Compound & System & Theory & Remark & Shift of the metal/oxide barrier for electrons (positive toward higher effective work function) [eV] \\
\hline
interstitial O in a stack of orthorhombic Hf0.5Zr0.5O2 between W(001) electrodes & 2.9 Å inside the electrode from interface 1, 7.5×10¹³ per cm² & LAK & one site in one model; only its sign was checked against measurements & -0.02 \\
Si_Ru defect in an MIM stack of amorphous SiO$_{2}$ between Ru(0001) electrodes with an excess of 1.1 O/nm² & in the electrode's outer plane at interface 1, at a site bonded to 1 O + 9 Ru, 10.5×10¹³ per cm² & HSE06 & one site in one model; run without spin; only its sign was checked against measurements & 0.20 \\
substitutional Ti on the Hf site in the TiN(001)/m-HfO$_{2}$(010)/TiN(001) MIM stack, O-rich by 7.5 per nm² & 2.9 Å from the electrode's outer plane at interface 1, at a site bonded to 7 O, 9.4×10¹³ per cm² & LAK & one site in one model; only its sign was checked against measurements & 0.10 \\
interstitial O in a stack of orthorhombic Hf0.5Zr0.5O2 between TiN(111) electrodes with 5.6 more O per nm² & 1.5 Å from the electrode's outer plane at interface 2, 6.3×10¹³ per cm² & LAK & one site in one model; the defect moves or rebonds away from this site; the oxide holds a little charge at the Fermi level; only its sign was checked against measurements & 0.25 \\
H on O's site in a stack of amorphous HfO2 and amorphous SiO2 between TiN(001) electrodes with 1.7 more O per nm² & 2.1 Å from the electrode's outer plane at interface 1 (with the amorphous HfO2), at a site bonded to 2 Hf + 1 Ti, 8.6×10¹³ per cm² & PBEsol & one site in one model; only its sign was checked against measurements & -0.12 \\
substitutional Mg on the Hf site in the Ti$_{3}$AlC(001)/m-HfO$_{2}$(001)/Ti$_{3}$AlC(001) metal–insulator–metal stack & 2.9 Å from the electrode's outer plane at interface 1, at a site bonded to 6 O, 7.5×10¹³ per cm² & HSE06 & one site in one model; run without spin; only its sign was checked against measurements & 0.30 \\
Cl on O's site in a stack of monoclinic ZrO2(010) between TiN(001) electrodes & 2.3 Å from the electrode's outer plane at interface 1, at a site bonded to 1 Ti + 2 Zr, 9.2×10¹³ per cm² & LAK & one site in one model; includes another atom's leaving its site; the oxide holds a little charge at the Fermi level; only its sign was checked against measurements & 0.01 \\
Al on Hf's site in a stack of amorphous HfO2 between Pt(111) electrodes & 3.1 Å from the electrode's outer plane at interface 1, in the amorphous HfO2, at a site bonded to 6 O, 9.9×10¹³ per cm² & PBEsol & one site in one model; only its sign was checked against measurements & 0.14 \\